First-principles data

Q: What does HISS give for Mn_Mg (site 1 of 4) in rhombohedral LaMg8Ca3 (space group R3m) (1 out of 32)?
A: The D(E) averaged from about 0.4 eV below to about 0.4 eV above EF is 0.575 states/eV per atom, the spin polarisation near the Fermi level is -1.35 %, the net μ_spin per cell is 4.492 μB and the largest single-site spin moment (m_max) is 4.867 μB.

Q: What does HSE06 hybrid DFT give for Ni substituting for Ge in hexagonal Mn3Ge (space group P63/mmc) (1 in 6)?
A: The D(E) averaged from about 0.4 eV below to about 0.4 eV above EF is 0.434 states/eV per atom, the spin polarisation near the Fermi level is -44.06 %, the net μ_spin per cell is 70.99 μB and the largest single-site spin moment (m_max) is 4.032 μB.

Task: estimate the HSEsol result for monoclinic Au7Pd2Ca3 (space group C2/m).
Answer: D(E) averaged from about 0.4 eV below to about 0.4 eV above EF 0.295 states/eV per atom

Q: What does HSE06 hybrid DFT give for a neutral Cu vacancy (next to 10 Cu and 2 Si) in Cu5Si (space group P-62m) (36-atom cell)?
A: The D(E) averaged from about 0.4 eV below to about 0.4 eV above EF is 0.260 states/eV per atom.

Task: estimate the SOGGA result for MgLaZnIn2 (space group I-4m2).
Answer: D(E) averaged from about 0.4 eV below to about 0.4 eV above EF 0.371 states/eV per atom

Q: What does DFT-LDA give for Sn_Mn (next to 8 Mn) in Heusler-type Mn3Si (1 out of 24)?
A: The D(E) averaged from about 0.4 eV below to about 0.4 eV above EF is 1.100 states/eV per atom, the spin polarisation near the Fermi level is 42.82 %, the net μ_spin per cell is 8.293 μB and the largest single-site spin moment (m_max) is 1.929 μB.

Q: What does HSE06 hybrid DFT give for Ti8PbSi3N4 (space group R-3m)?
A: The D(E) averaged from about 0.4 eV below to about 0.4 eV above EF is 0.519 states/eV per atom.

Q: What does DFT (PBEsol) give for monoclinic W2GeSi3 (space group P21/m)?
A: The D(E) averaged from about 0.4 eV below to about 0.4 eV above EF is 0.163 states/eV per atom, the VRH shear modulus G is 186.0 GPa, the Young's modulus (Voigt–Reuss–Hill average) is 435.9 GPa, the Poisson's ratio (Voigt–Reuss–Hill average) is 0.172, the longitudinal wave velocity of the polycrystalline aggregate is 6.666 km s⁻¹ and the isotropic aggregate VS is 4.196 km s⁻¹.

Task: estimate the LAK result for v_La (q = 0) in trigonal Al2LaBaGe2 (space group P-3m1) (54 atoms per supercell).
Answer: D(E) averaged from about 0.4 eV below to about 0.4 eV above EF 0.416 states/eV per atom

Task: estimate the DFT (PBEsol) result for N substituting for O (4-fold site) in perovskite YTiO3 (space group Pnma) (1 in 24) (remark: doubtful: the moment doesn't fit the electron count, so bands are partly filled on this k-mesh).
Answer: D(E) averaged from about 0.4 eV below to about 0.4 eV above EF 0.421 states/eV per atom, spin polarisation near the Fermi level 52.05 %, net μ_spin per cell 6.678 μB and largest single-site spin moment (m_max) 0.605 μB

Q: What does N12 give for cubic Sc3SiC (space group Pm-3m)?
A: The D(E) averaged from about 0.4 eV below to about 0.4 eV above EF is 0.450 states/eV per atom.

Q: What does r2SCAN meta-GGA give for Ni_Au (next to 9 Au and 1 In) in tetragonal InAu5 (space group P4/mmm) (1 out of 20)?
A: The D(E) averaged from about 0.4 eV below to about 0.4 eV above EF is 0.365 states/eV per atom.